First-principles data

Within PBEsol, the band of the antisymmetric deformation of SiH3 bonded to Si (2 modes per cell) at the reacting site after the step Si2H6(g) → Si2H5* + H* (at neighbouring atoms of two dimers in one row (bare Si and bare Ge)) on clean Si(001)-2×1 (2.4 nm² cell) (remark: not checked against measurements; the product may have lower forms) is found to have an infrared intensity (per cell, field normal to the surface) of 57 km/mol.
Within r2SCAN+rVV10, the band of the umbrella of CH3 bonded to Si (6 modes per cell) on amorphous SiO2 with 4.1 Si-CH3 per nm² (1.5 nm² surface cell) (remark: not checked against measurements; one small patch, and a learned potential made the glass) is found to have an infrared intensity (per cell, field normal to the surface) of 63 km/mol.